Compound & Case & Method & Remark & Result \\
\hline
amorphous ternary oxide containing gallium and zinc in a mole ratio of 2 to 1 & Ga atom (bonded to 4 O; 3.20 Å from the defect) at interstitial H (charge -1; as a hydroxyl; nearest metals Ga at 2.4 Å, Zn at 2.6 Å, Zn at 2.7 Å, Zn at 3.1 Å and Ga at 3.2 Å) & r2SCAN & such values missed their lab check; a learned potential made the glass; metals trap two of the electrons & quadrupole coupling C_Q of ⁷¹Ga 11.7 MHz; field-gradient asymmetry η 0.33 \\
amorphous ternary oxide containing indium and gallium in a mole ratio of 1 to 2 & Ga atom (bonded to 5 O; 2.82 Å from the defect) at interstitial H (charge -1; as H on metal; nearest metals Ga at 1.5 Å, In at 2.7 Å, Ga at 2.8 Å, Ga at 3.5 Å and Ga at 3.6 Å) & HSE06 on r2SCAN geometries & such values missed their lab check; a learned potential made the glass; usually not the lowest form at this charge; includes a lasting rearrangement of the glass & quadrupole coupling C_Q of ⁷¹Ga 16.7 MHz \\
amorphous Ga$_{2}$O$_{3}$ (a-Ga$_{2}$O$_{3}$) & Ga atom (bonded to 5 O at 1.86 to 2.10 Å), defect-free, melt-quenched sample 6 & LAK on r2SCAN geometries & such values missed their lab check; a learned potential made the glass & quadrupole coupling C_Q of ⁷¹Ga -17.4 MHz \\
amorphous ternary oxide containing indium and gallium in a mole ratio of 3 to 1 & Ga atom (bonded to 5 O; 3.75 Å from the defect) at an O vacancy holding one H (charge +1; as H on metal; the missing O was bonded to 3 In and 1 Ga; nearest metals In at 2.0 Å, In at 2.1 Å, Ga at 2.1 Å, In at 2.7 Å and Ga at 3.7 Å) & LAK on r2SCAN geometries & such values missed their lab check; a learned potential made the glass & quadrupole coupling C_Q of ⁷¹Ga 9.0 MHz \\
amorphous ternary oxide containing gallium and zinc in a mole ratio of 5 to 1 & Ga atom (bonded to 5 O; 3.57 Å from the defect) at an O vacancy (charge +2; the missing O was bonded to 3 Ga; nearest metals Ga at 1.8 Å, Ga at 1.9 Å, Ga at 2.6 Å, Ga at 3.2 Å and Ga at 3.3 Å) & HSE06 on r2SCAN geometries & such values missed their lab check; a learned potential made the glass; includes a lasting rearrangement of the glass & quadrupole coupling C_Q of ⁷¹Ga 15.1 MHz \\
amorphous 2:3:1 indium-gallium-zinc oxide & Ga atom (bonded to 6 O; to 5 O without the defect; 2.05 Å from the defect) at an O vacancy (charge +2; the missing O was bonded to 1 In, 2 Ga and 1 Zn; nearest metals In at 2.0 Å, Ga at 2.0 Å, Zn at 2.2 Å, Ga at 2.4 Å and Ga at 3.4 Å) & HSE06 on r2SCAN geometries & such values missed their lab check; a learned potential made the glass; includes a lasting rearrangement of the glass & quadrupole coupling C_Q of ⁷¹Ga 11.1 MHz \\
amorphous In-Ga oxide (In:Ga = 1:5) & Ga atom (with a share of the trapped electrons; neighbours O at 1.90, 1.90 and 1.94 Å; nearest metal Ga at 2.66 Å; 1.47 Å from the defect) at an O vacancy (charge 0; the missing O was bonded to 1 In and 2 Ga; nearest metals Ga at 1.5 Å, Ga at 1.7 Å, In at 2.2 Å, Ga at 3.5 Å and Ga at 3.6 Å) & HSE06 on r2SCAN geometries & such values missed their lab check; a learned potential made the glass & quadrupole coupling C_Q of ⁷¹Ga -20.6 MHz; field-gradient asymmetry η 0.58 \\
amorphous In-Ga oxide (In:Ga = 1:1) & Ga atom (bonded to 4 O at 1.82 to 1.84 Å), defect-free, quenched sample 6 & r2SCAN with semicore states & such values missed their lab check; a learned potential made the glass & quadrupole coupling C_Q of ⁷¹Ga 11.9 MHz \\
amorphous 1:4:1 indium-gallium-zinc oxide & Ga atom (with a share of the trapped electrons; neighbours O at 1.94, 1.94, 1.95 and 2.22 Å; nearest metal Ga at 2.42 Å; 1.72 Å from the defect) at an O vacancy (charge 0; the missing O was bonded to 3 Ga; nearest metals Ga at 1.2 Å, Ga at 1.7 Å, Ga at 3.0 Å, Zn at 3.1 Å and Ga at 3.5 Å) & HSE06 on r2SCAN geometries & such values missed their lab check; a learned potential made the glass & quadrupole coupling C_Q of ⁷¹Ga -19.6 MHz; field-gradient asymmetry η 0.29 \\
amorphous ternary oxide containing gallium and zinc in a mole ratio of 1 to 2 & Ga atom (bonded to 4 O; 3.72 Å from the defect) at an O vacancy (charge 0; the missing O was bonded to 4 Zn; nearest metals Zn at 1.4 Å, Zn at 1.4 Å, Zn at 1.7 Å, Zn at 3.1 Å and Zn at 3.4 Å) & r2SCAN & such values missed their lab check; a learned potential made the glass & quadrupole coupling C_Q of ⁷¹Ga 19.1 MHz; field-gradient asymmetry η 0.33 \\
amorphous In-Ga oxide (In:Ga = 2:1) & Ga atom (neighbours O at 1.91, 1.92, 1.94 and 2.08 Å; H at 1.65 Å; nearest metal In at 3.15 Å; 1.65 Å from the defect) at an O vacancy holding one H (charge -1; as H on metal; the missing O was bonded to 1 In and 2 Ga; nearest metals Ga at 1.8 Å, Ga at 2.0 Å, In at 2.4 Å, Ga at 2.8 Å and In at 3.1 Å) & LAK on r2SCAN geometries & such values missed their lab check; a learned potential made the glass; it may ionize in a larger cell; metals trap two of the electrons, and in HSE06 such forms are almost never as stable as charge +1 & quadrupole coupling C_Q of ⁷¹Ga 15.0 MHz; field-gradient asymmetry η 0.83 \\
amorphous In-Ga-Zn oxide (In:Ga:Zn = 3:1:2) & Ga atom (bonded to 4 O; 3.24 Å from the defect) at interstitial H (charge +1; as a hydroxyl; nearest metals Zn at 2.3 Å, Zn at 2.5 Å, Zn at 2.8 Å, Ga at 3.1 Å and Zn at 3.1 Å) & HSE06 on r2SCAN geometries & such values missed their lab check; a learned potential made the glass & quadrupole coupling C_Q of ⁷¹Ga 23.1 MHz \\
amorphous 4:1:1 indium-gallium-zinc oxide & Ga atom (bonded to 4 O; 3.96 Å from the defect) at an O vacancy holding one H (charge -1; as H on metal; the missing O was bonded to 4 In; nearest metals In at 1.8 Å, In at 2.1 Å, In at 2.5 Å, In at 2.5 Å and Ga at 3.4 Å) & r2SCAN & such values missed their lab check; a learned potential made the glass; it may ionize in a larger cell; metals trap two of the electrons, and in HSE06 such forms are almost never as stable as charge +1 & quadrupole coupling C_Q of ⁷¹Ga 8.0 MHz; field-gradient asymmetry η 0.57 \\
a-InGaZnO$_{4}$ obtained at a quenching rate of 3 K ps⁻¹ & Ga atom (bonded to 5 O; 3.74 Å from the defect) at interstitial H (charge +1; as a hydroxyl; nearest metals In at 2.6 Å, In at 2.6 Å, In at 2.6 Å, Zn at 2.7 Å and Zn at 3.0 Å) & HSE06 on r2SCAN geometries & such values missed their lab check; a learned potential made the glass & quadrupole coupling C_Q of ⁷¹Ga -16.2 MHz \\
amorphous In-Ga-Zn oxide (In:Ga:Zn = 3:2:1) & Ga atom (neighbours O at 1.84, 1.85 and 1.93 Å; H at 1.57 Å; nearest metal In at 2.98 Å; 1.57 Å from the defect) at an O vacancy holding one H (charge +1; as H on metal; the missing O was bonded to 1 In and 2 Ga; nearest metals Ga at 1.7 Å, Ga at 2.1 Å, In at 2.5 Å, Ga at 3.0 Å and Zn at 3.6 Å) & LAK on r2SCAN geometries & such values missed their lab check; a learned potential made the glass & quadrupole coupling C_Q of ⁷¹Ga 24.4 MHz; field-gradient asymmetry η 0.15 \\
amorphous 1:2:1 indium-gallium-zinc oxide & Ga atom (neighbours O at 1.89, 1.95, 1.99 and 2.00 Å; H at 1.61 Å; nearest metal Zn at 3.04 Å; 1.61 Å from the defect) at interstitial H (charge -1; as H on metal; nearest metals Ga at 1.6 Å, Ga at 2.7 Å, Zn at 2.7 Å, Zn at 3.0 Å and Zn at 3.3 Å) & HSE06 on r2SCAN geometries & such values missed their lab check; a learned potential made the glass; usually not the lowest form at this charge & quadrupole coupling C_Q of ⁷¹Ga -22.6 MHz; field-gradient asymmetry η 0.31 \\
amorphous 3:1:1 indium-gallium-zinc oxide & Ga atom (bonded to 5 O at 1.91 to 1.97 Å), defect-free, melt-quenched sample 8 & LAK on r2SCAN geometries & such values missed their lab check; a learned potential made the glass & quadrupole coupling C_Q of ⁷¹Ga 19.6 MHz \\
amorphous ternary oxide containing gallium and zinc in a mole ratio of 1 to 1 & Ga atom (bonded to 4 O; 2.85 Å from the defect) at an O vacancy holding one H (charge +1; as H on metal; the missing O was bonded to 2 Ga and 1 Zn; nearest metals Ga at 1.8 Å, Zn at 2.1 Å, Ga at 2.8 Å, Zn at 2.9 Å and Ga at 3.2 Å) & HSE06 on r2SCAN geometries & such values missed their lab check; a learned potential made the glass; the sign means little, as η is near 1 & quadrupole coupling C_Q of ⁷¹Ga -26.6 MHz \\
amorphous 1:3:2 indium-gallium-zinc oxide & Ga atom (bonded to 3 O and 1 H; to 4 O without the defect; 1.74 Å from the defect) at an O vacancy holding one H (charge +1; as H on metal; the missing O was bonded to 3 Ga; nearest metals Ga at 1.8 Å, Ga at 1.8 Å, Ga at 3.3 Å, Ga at 3.4 Å and Ga at 3.4 Å) & LAK on r2SCAN geometries & such values missed their lab check; a learned potential made the glass & quadrupole coupling C_Q of ⁷¹Ga 24.2 MHz \\
amorphous 1:3:6 indium-gallium-zinc oxide & Ga atom (bonded to 4 O at 1.83 to 1.93 Å), defect-free, melt-quenched sample 7 & LAK on r2SCAN geometries & such values missed their lab check; a learned potential made the glass & quadrupole coupling C_Q of ⁷¹Ga 17.2 MHz \\
amorphous 2:1:2 indium-gallium-zinc oxide & Ga atom (bonded to 5 O at 1.83 to 2.09 Å), defect-free, melt-quenched sample 7 & LAK on r2SCAN geometries & such values missed their lab check; a learned potential made the glass & quadrupole coupling C_Q of ⁷¹Ga -18.8 MHz \\
amorphous 2:1:3 indium-gallium-zinc oxide & Ga atom (bonded to 4 O at 1.81 to 1.97 Å), defect-free, melt-quenched sample 7 & LAK on r2SCAN geometries & such values missed their lab check; a learned potential made the glass; the sign means little, as η is near 1 & quadrupole coupling C_Q of ⁷¹Ga 22.9 MHz \\
amorphous 5:1:6 indium-gallium-zinc oxide & Ga atom (bonded to 4 O; 2.68 Å from the defect) at interstitial H (charge -1; as a hydroxyl; nearest metals In at 2.6 Å, In at 2.6 Å, In at 2.6 Å, Ga at 2.7 Å and Zn at 2.9 Å) & LAK on r2SCAN geometries & such values missed their lab check; a learned potential made the glass; it may ionize in a larger cell; metals trap two of the electrons, and in HSE06 such forms are almost never as stable as charge +1; includes a lasting rearrangement of the glass & quadrupole coupling C_Q of ⁷¹Ga 20.5 MHz \\